Computed values

compound & space group & system & theory & remark & result \\
\hline
freestanding monolayer 2H-MoTe$_{2}$ with CH$_{2}$ at the Te site & - & - & HSE06 & such sites, shapes and spins missed their lab check & net spin moment (charge 0) 0.0 μB \\
monoclinic HfO2 & P21/c & Al on Hf's site next to Sr on Hf's site, charge -3, atom: Al with 6 O at 1.80 to 2.22 Å, part of the defect & r2SCAN & - & Bader charge of Al (ground state) 2.51 e \\